GaSb (F-43m) with Se on 6.25% of the Sb sites (1.1×10²¹ cm⁻³), periodic array of neutral dopants, at the undoped r2SCAN+rVV10 lattice / DFT (r2SCAN) (remark: not checked against measurements; rough, as the carriers share unlike valleys) / theoretical E<sub>g</sub>(strained) − E<sub>g</sub>(unstrained) for the dopant-induced lattice strain alone: 0.002 eV